NiSc in P4/mmm, under +3% of biaxial strain in the (001) plane / DFT-PBEsol (remark: doubtful: the k-mesh, or the interpolation on it, may be too coarse) / c lattice constant 3.029 Å